DFT-r2SCAN predicts that Ba10Ni5O17 (Immm) has an occupied O p-band center of -2.48 eV.